Calculated properties

Crystal & Symmetry & System & Functional & Remark & Result \\
\hline
diamond-cubic Ge & Fd-3m & vacancy of Ge next to interstitial O & DFT-HSE06 & shallow levels aren't counted & most positive stable net charge 0 e; lowest stable charge state -2 e \\
wurtzite ZnO & P63mc & In on Zn's site next to a vacancy of Zn & DFT-r2SCAN & - & pair binding energy for (In$_{\mathrm{Zn}}$–V$_{\mathrm{Zn}}$)[+] from In$_{\mathrm{Zn}}$[+] + V$_{\mathrm{Zn}}$[0] (> 0 is attractive) 0.39 eV; pair binding energy for (In$_{\mathrm{Zn}}$–V$_{\mathrm{Zn}}$)[0] from In$_{\mathrm{Zn}}$[+] + V$_{\mathrm{Zn}}$[-] (> 0 is attractive) 0.76 eV; pair binding energy for (In$_{\mathrm{Zn}}$–V$_{\mathrm{Zn}}$)[-] from In$_{\mathrm{Zn}}$[+] + V$_{\mathrm{Zn}}$[2-] (> 0 is attractive) 1.07 eV \\